| compound | symmetry | case | theory | substitution energy [eV] |
|---|---|---|---|---|
| intermetallic IrRh3 | No. 221 | Au atom occupying a Rh lattice site, substitution level 1/24 | DFT (PBEsol) | 0.9 |